amorphous InGaZnO4, In atom (neighbours O at 2.12, 2.12, 2.13, 2.14 and 2.22 Å; nearest metal Zn at 3.12 Å; 5.06 Å from the defect) at an O vacancy holding one H (charge 0; as H on metal; the missing O was bonded to 2 In, 1 Ga and 1 Zn; nearest metals In at 1.9 Å, In at 2.1 Å, Zn at 2.2 Å, Ga at 3.3 Å and Ga at 3.4 Å) by HSE06 on r2SCAN geometries (remark: a learned potential made the glass; it may ionize in a larger cell; this form is never the stable one in HSE06) -> s-projected atomic spin population (PAW sphere) 0.003 electrons, p-electron spin moment of the atom within its PAW sphere 0.000 electrons, local d spin magnetization in the PAW sphere 0.000 electrons